First-principles data

monoclinic ZrO2 in P21/c, Ir on Zr's site, charge 0, spin 1/2, about C1 symmetry, nucleus: Zr with 7 O at 2.06 to 2.32 Å, 3.36 Å from the atom with the most spin / r2SCAN on HSE06 geometries (remark: hardly checked against measurements for such a metal; the isotropic part lacks core polarization; in a test radical the isotropic part was over 25% off the all-electron value) / anisotropic component (A∥ − A_iso)/2 of the ⁹¹Zr hyperfine tensor -1.07 MHz